Zr32N43 (zirconium nitride) in C2/m; r2SCAN; theoretical density: 5.68 g/cm3; energy relative to the most stable decomposition products: 48 meV atom⁻¹; E_coh: 6.92 eV atom⁻¹; total density of states (TDOS) at EF: 0.11 per eV per atom
Sr4HfGe3O12 in Im-3m; r2SCAN; theoretical density: 6.67 g/cm3; E_coh: 5.71 eV atom⁻¹
Li3AlHfO5 (lithium aluminum hafnium oxide) in Cm; r2SCAN; theoretical density: 5.56 g/cm3; E_coh: 5.84 eV atom⁻¹
Al2 O5 Sr3 Te1 in P4/mmm; r2SCAN; theoretical density: 5.24 g/cm3; energy relative to the most stable decomposition products: 88 meV atom⁻¹; E_coh: 5.59 eV atom⁻¹
Ge1 La4 N2 in Cmcm; r2SCAN; theoretical density: 6.71 g/cm3; energy relative to the most stable decomposition products: 66 meV atom⁻¹; E_coh: 5.32 eV atom⁻¹; total density of states (TDOS) at EF: 0.53 per eV per atom
K4ZnPdS4 (potassium zinc palladium sulfide) in Pccm; r2SCAN; theoretical density: 2.95 g/cm3; energy relative to the most stable decomposition products: 101 meV atom⁻¹; E_coh: 3.15 eV atom⁻¹
As1 In3 Se3 in Pmn21; r2SCAN+rVV10; theoretical density: 5.34 g/cm3; energy relative to the most stable decomposition products: 18 meV atom⁻¹; E_coh: 3.30 eV atom⁻¹
cubic SrZrO3 in Pm-3m; r2SCAN; theoretical density: 5.28 g/cm3; energy relative to the most stable decomposition products: 51 meV atom⁻¹; E_coh: 6.73 eV atom⁻¹; vs experiment: density = 5.48 g/cm³ (cubic perovskite, pycnometry)